Simulation summary

SiN adsorbed on Si-terminated C54-TiSi2(111)
functional: rev-vdW-DF2
remark: this method missed its lab check
formation energy relative to NH₃(g), SiH₄(g) and H₂(g): -0.38 eV

diamond cubic Si (Fd-3m), N on Si's site, charge 0, C3v symmetry
functional: PBEsol at r2SCAN's lattice
average N–Si bond length (3 bonds of the defect N, 64-site supercell, single k-point): 1.862 Å

tetragonal B2 Ga1 Rh5 Sc2 (No. 127), at the r2SCAN equilibrium geometry
functional: LAK
v_F (Fermi-surface average): 3.91 ×10⁵ m/s

3-atom cluster of gold on an α-cristobalite SiO₂(101) slab terminated with 4.9 single silanols nm⁻², lowest total energy among the structures sampled, no cluster-surface reaction
functional: GGA-PBEsol
remark: the same calculation in r2SCAN+rVV10 missed its lab check; may include a change of the surface itself
ΔE for detaching one adatom to infinite separation on the surface: 1.09 eV

clean (111) facet of Cu, reaction benzaldehyde → C7H5O* + H* (by C-H scission), surface cell area 0.88 nm²
functional: r2SCAN+rVV10
Bader charge of the reacting Cu atom at the transition state: 0.12 e
Bader charge of the reacting C atom at the transition state: 0.91 e
Bader charge of the reacting H atom at the transition state: -0.15 e

rutile TiO₂, vacant O site (VO), charge 0, spin 1, about C1 symmetry, nucleus: O with 3 Ti at 1.88 to 1.98 Å, 5.8 Å from the atom with the most spin
functional: HSE
smallest-magnitude principal value of the ¹⁷O hyperfine tensor: 0.13 MHz
intermediate-magnitude principal value of the ¹⁷O hyperfine tensor: 4.49 MHz
largest-magnitude principal value of the ¹⁷O hyperfine tensor: 5.59 MHz
core-polarization contribution to the ¹⁷O isotropic hyperfine coupling constant: -0.64 MHz

adsorption structure of SiH₂I₂ on bare, non-hydroxylated α-Al₂O₃(0001), associative (non-dissociative) adsorption at 0.73 nm⁻²
functional: r2SCAN+rVV10
remark: at best metastable, as a reacted form is lower in r2SCAN+rVV10
distortion energy of the surface on adsorption: 1.71 eV
adsorbate strain energy (distortion/interaction analysis): 2.27 eV
interaction term of the adsorption energy, with adsorbate and surface in their deformed geometries: -5.41 eV
nonlocal dispersion contribution to the adsorption energy: -0.43 eV
change in zero-point vibrational energy on adsorption: 0.06 eV
highest harmonic wavenumber of the adsorbate: 1820 cm-1

thermal ALD of NiSi on Ni/Si-terminated NiSi(111) from Ni(CH2CHCH2)Cp, then SiH2I2, doses: 10 Pa for 2 s then 100 Pa for 10 s, with 5 s purges
functional: a mean-field microkinetic model on rev-vdW-DF2 (worse than guessing on published processes)
remark: this model missed its lab check; the model has no sink for the precursor's carbon, so any that stays limits growth; no growth of NiSi, with solid SiC favoured; that may be false, as this functional puts deposition too far uphill; not yet steady
net Ni deposition per ALD cycle at 100 °C: 0.0055 atoms/nm²
net Si deposition per ALD cycle at 100 °C: 0.031 atoms/nm²

ferroelectric orthorhombic HfO₂, N atom occupying an O lattice site paired with an Al atom occupying a Hf lattice site (NO–AlHf), ground-state configuration in each charge state
functional: r²SCAN
remark: not checked against measurements
ε(1+/1-) − E_v: 1.52 eV
pressure derivative of the (+1/-1) level position above the valence-band maximum: -7 meV/GPa
rate of change with pressure of E_C − E_T for the (+1/-1) level: 18 meV/GPa

SiCl₄ adsorbate on Ni-terminated δ-Ni₂Si(100) (lattice axes b < a < c)
functional: rev-vdW-DF2
remark: this method missed its lab check on binding energies
harmonic Gibbs free energy of adsorption at 10 Pa and 200 °C: 0.28 eV
harmonic Gibbs free energy of adsorption at 10 Pa and 300 °C: 0.53 eV
harmonic Gibbs free energy of adsorption at 10 Pa and 400 °C: 0.76 eV

amorphous In-Ga-Zn oxide (In:Ga:Zn = 1:3:2), O atom (bonded to 1 Ga and 2 Zn; 3.35 Å from the defect) at interstitial H (charge -1; as a hydroxyl; nearest metals Zn at 2.6 Å, In at 2.6 Å, In at 2.7 Å, Ga at 3.0 Å and Ga at 3.1 Å)
functional: LAK on r2SCAN geometries
remark: such values missed their lab check; a learned potential made the glass; metals trap two of the electrons, and in HSE06 such forms are almost never as stable as charge +1
NQCC C_Q for ¹⁷O: 5.43 MHz

HF-covered MgO(100) (0.7 HF/nm², initially bare), 1.41 nm² supercell
functional: r2SCAN+rVV10
remark: from a provisional projection
arithmetic mean of the H-O ICOHP over added H atoms bonded to 1 O: -8.46 eV
mean H-O bond order (ICOBI) for added H bonded to 1 O: 0.63

Si dangling bond (backed by three C) with P in place of the Si near the interface of SiO2 on the polar faces of 4H-SiC (model 3), 0.7 Å inside 4H-SiC from interface 1, SiO₂/4H-SiC on the (0001) Si face
functional: HSE
remark: one site in one model
net spin moment, q = +1: 1 μB
shortest bond distance from the P atom, to a neighbouring C, charge state +1: 1.803 Å
q_IAO(P), charge state +1: 0.96 e
Hirshfeld spin on the main spin-bearing atom, P, q = +1: 0.53 μB

uncovered (111) face of iridium, C atom (bonded to 2 O and C, and to Ir of the surface) of intact adsorbed CF3COOH, adsorbate coverage of 0.98 per nm²
functional: r2SCAN ΔSCF on r2SCAN+rVV10 geometries
remark: its lab check passed, but had no case like this
BE(C 1s) relative to the Fermi edge with single-line experimental calibration: 286.43 eV

gas-phase dissociative electron attachment e⁻ + SiH2(NHtBu)2 → SiH2(NHtBu) + NHtBu⁻
functional: B2GP-PLYP-D3(BJ)//ωB97X-D3(BJ)
remark: not checked against measurements
E_th (thermochemical, 0 K): 3.54 eV

second TS in the Si-Ge bond-breaking reaction of the SiGe model cluster SiH(SiH₃)₂-GeH₃ with OH⁻(aq), 3 further explicit waters, etchant at 1 mol/L, associative path; at this point: Si-Ge breaks
functional: ωB97M-V/SMD//B3LYP-D4
Wiberg index of the scissile Si–Ge bond to the leaving group: 0.47
IAO atomic charge at the Si centre: 0.59 e
intrinsic atomic orbital (IAO) charge of the departing germanium: -0.14 e

rhombohedral Ga1 In1 O4 Zn1 (No. 160), Na atom occupying a Zn lattice site (NaZn), ordered model, q = -1, n_def = 1×10²⁰ cm⁻³, without phonon-carrier scattering
functional: HSE06 (partly with r2SCAN force constants) + T-matrix and Boltzmann transport
remark: the same calculation in r2SCAN missed its lab check on dopants that give free carriers; the defect's scattering is probably a little low; the change in the bonds probably reaches beyond the atoms calculated; the real, disordered material conducts heat much less well
mean phonon relaxation rate due to defect scattering at 0.5 THz: 0.012 ns⁻¹
mean phonon relaxation rate due to defect scattering at 1 THz: 0.17 ns⁻¹
mean phonon relaxation rate due to defect scattering at 1.5 THz: 0.91 ns⁻¹
mean phonon relaxation rate due to defect scattering at 2 THz: 2.2 ns⁻¹
mean phonon relaxation rate due to defect scattering at 3 THz: 24 ns⁻¹
mean phonon relaxation rate due to defect scattering at 4 THz: 18 ns⁻¹

the gas-phase ion-pair formation e⁻ + FeF(CO)4 → FeF(CO)3⁻ + CO⁺ + e⁻
functional: B2GP-PLYP-D3(BJ)//ωB97X-D3(BJ)
remark: not checked against measurements; the double hybrid and the other functionals disagree
E_th (thermochemical, 0 K): 13.48 eV

gas-phase dissociation SnMe3F⁺ → SnMe2F + CH3⁺
functional: ωB97M-V//ωB97X-D3(BJ)
remark: not checked against measurements
dissociation energy at 0 K: 3.48 eV

Mo⁻ + PF₃ dissociation channel of gaseous Mo(PF₃)⁻
functional: ωB97M-V//ωB97X-D3(BJ)
remark: not checked against measurements; a ground state's spin is unsure; spin-contaminated
dissociation energy at 0 K: 0.45 eV

polar orthorhombic (Pca21) HfO₂ with Gd on 12.5% of the cation sites and compensating vacancies on 3.12% of the O sites, Hf₂₈Gd₄O₆₂ SQS (one configuration), (111) film, in-plane strain +2% biaxial, single domain, long axis labelled 1, polarization axis labelled 3 with its sense taken from the fluorite parent
functional: DFT-LDA
remark: not checked against measurements; the polar phase is strongly distorted
elastic stiffness C44: 68 GPa
elastic stiffness C55: 57 GPa
elastic stiffness C66: 82 GPa

Sb–Os pair (neutral atoms, isolated), lowest electronic state found, unrestricted calculation
functional: scalar-relativistic r2SCAN
mean-square total spin ⟨S²⟩ at a distance of 1.5 Å: 0.76
mean-square total spin ⟨S²⟩ at a distance of 1.6 Å: 0.76
mean-square total spin ⟨S²⟩ at a distance of 1.8 Å: 0.77
mean-square total spin ⟨S²⟩ at a distance of 2 Å: 0.81
mean-square total spin ⟨S²⟩ at a distance of 2.2 Å: 1.01

monoclinic Al1 Cu1 (No. 12), randomly distributed Cu vacancies, c = 6.0/100 per lattice site, or 12% relative to Cu sites only
functional: GGA-PBEsol
ρ_calc: 5.19 g/cm3
ΔV/V_0 vs. the defect-free crystal with equal site count (uncertainty ≥ 0.5 percentage points): -2.6 %

wurtzite AlN, N self-interstitial paired with a N self-interstitial (Nᵢ–Nᵢ), ground-state configuration in each charge state
functional: HSE
remark: not checked against measurements
formation energy change ΔE_form at the VBM for defect charge +1 and a -1.5% hydrostatic change in cell volume: 370 meV
formation energy change ΔE_form at the VBM for defect charge +1 and a +1.5% hydrostatic change in cell volume: -357 meV
change in defect formation energy at -2% biaxial strain in the (001) plane for charge state +1, with the Fermi level at the VBM: 943 meV
change in defect formation energy at +2% biaxial strain in the (001) plane for charge state +1, with the Fermi level at the VBM: -884 meV
change in defect formation energy at -1% strain under uniaxial stress along [100] for charge state +1, most favorable orientation, Fermi level at the VBM: 7 meV
change in defect formation energy at +1% strain under uniaxial stress along [100] for charge state +1, most favorable orientation, Fermi level at the VBM: -240 meV